Mg3In2Ga2 in C2/m, #12 was studied in r²SCAN, where its electrons per atom (filled shells, In 5s) equals 1.4, its band centre from the Fermi level (filled shells, In 5s) equals -4.90 eV, its electrons per atom (filled shells, In 5p) equals 2.2, its band centre from the Fermi level (filled shells, In 5p) equals -3.50 eV, its electrons per atom (filled shells, Ga 4s) equals 1.5 and its band centre from the Fermi level (filled shells, Ga 4s) equals -5.82 eV.
Within r²SCAN, La3Ni7Rh2 in R-3m, #166 is found to have an electrons per atom (filled shells, La 5d) of 2.5, a band centre from the Fermi level (filled shells, La 5d) of -2.83 eV, an electrons per atom (filled shells, La 4f) of 0.3, a band centre from the Fermi level (filled shells, La 4f) of -1.86 eV, an electrons per atom (filled shells, Ni 3d) of 8.8 and a band centre from the Fermi level (filled shells, Ni 3d) of -1.87 eV.
Within r²SCAN, Y5PtZn4 in P4/mmm, #123 is found to have an electrons per atom (filled shells, Y 4d) of 2.4, a band centre from the Fermi level (filled shells, Y 4d) of -1.97 eV, an electrons per atom (filled shells, Pt 5d) of 9.0, a band centre from the Fermi level (filled shells, Pt 5d) of -3.47 eV, an electrons per atom (filled shells, Zn 3d) of 9.9 and a band centre from the Fermi level (filled shells, Zn 3d) of -7.22 eV.
Within r²SCAN, LuZnSn2 in P4/nmm is found to have an electrons per atom (filled shells, Sn 5s) of 1.4, a band centre from the Fermi level (filled shells, Sn 5s) of -7.49 eV, an electrons per atom (filled shells, Sn 5p) of 2.9 and a band centre from the Fermi level (filled shells, Sn 5p) of -3.01 eV.
Mn4(C2O4)(PO4)2·2H2O in P21/c, #14 was studied in r2SCAN+U+rVV10, where its electrons per atom (filled shells, Mn 3d) equals 5.2, its band centre from the valence band top (filled shells, Mn 3d) equals -2.28 eV, its electrons per atom (filled shells, H 1s) equals 0.4, its band centre from the valence band top (filled shells, H 1s) equals -8.29 eV, its electrons per atom (filled shells, C 2p) equals 1.5 and its band centre from the valence band top (filled shells, C 2p) equals -6.84 eV.
HfRhPdPt in Pmmm, #47 was studied in r²SCAN, where its electrons per atom (filled shells, Hf 5d) equals 2.8, its band centre from the Fermi level (filled shells, Hf 5d) equals -3.22 eV, its electrons per atom (filled shells, Rh 4d) equals 8.3, its band centre from the Fermi level (filled shells, Rh 4d) equals -2.34 eV, its electrons per atom (filled shells, Pd 4d) equals 9.2 and its band centre from the Fermi level (filled shells, Pd 4d) equals -3.37 eV.
UP2S6 in P42/m, #84 was studied in r2SCAN+rVV10, where its electrons per atom (filled shells, U 6d) equals 2.3, its electrons per atom (filled shells, U 5f) equals 2.9, its band centre from the valence band top (filled shells, U 5f) equals -0.73 eV, its electrons per atom (filled shells, P 3p) equals 2.9, its electrons per atom (filled shells, S 3p) equals 4.4 and its band centre from the valence band top (filled shells, S 3p) equals -3.00 eV.
Within r²SCAN, Ce2Ni5Zn2 in R-3m is found to have an electrons per atom (filled shells, Ce 5d) of 2.9, a band centre from the Fermi level (filled shells, Ce 5d) of -2.71 eV, an electrons per atom (filled shells, Ce 4f) of 1.1, a band centre from the Fermi level (filled shells, Ce 4f) of -0.87 eV, an electrons per atom (filled shells, Ni 3d) of 8.9 and a band centre from the Fermi level (filled shells, Ni 3d) of -2.03 eV.
La2(CN2)NBr in Cmmm, #65 was studied in r²SCAN, where its electrons per atom (filled shells, N 2p) equals 3.8, its band centre from the valence band top (filled shells, N 2p) equals -3.00 eV, its electrons per atom (filled shells, Br 4p) equals 5.4 and its band centre from the valence band top (filled shells, Br 4p) equals -3.39 eV.
CsKHI3 in Cmcm, #63 was studied in r2SCAN+rVV10, where its electrons per atom (filled shells, Cs 5p) equals 6.0, its band centre from the valence band top (filled shells, Cs 5p) equals -7.28 eV, its electrons per atom (filled shells, K 3p) equals 6.0, its band centre from the valence band top (filled shells, K 3p) equals -12.56 eV, its electrons per atom (filled shells, H 1s) equals 0.7 and its band centre from the valence band top (filled shells, H 1s) equals -4.68 eV.
Na2CuAuTe2 in P-6m2, #187 was studied in r2SCAN+rVV10, where its electrons per atom (filled shells, Cu 3d) equals 9.9, its band centre from the Fermi level (filled shells, Cu 3d) equals -2.68 eV, its electrons per atom (filled shells, Au 5d) equals 9.7, its band centre from the Fermi level (filled shells, Au 5d) equals -4.95 eV, its electrons per atom (filled shells, Te 5s) equals 1.8 and its band centre from the Fermi level (filled shells, Te 5s) equals -12.17 eV.
La5IrSb2 in Pnma, #62 was studied in r2SCAN+rVV10, where its electrons per atom (filled shells, Sb 5s) equals 1.5, its band centre from the Fermi level (filled shells, Sb 5s) equals -9.39 eV, its electrons per atom (filled shells, Sb 5p) equals 3.7 and its band centre from the Fermi level (filled shells, Sb 5p) equals -2.65 eV.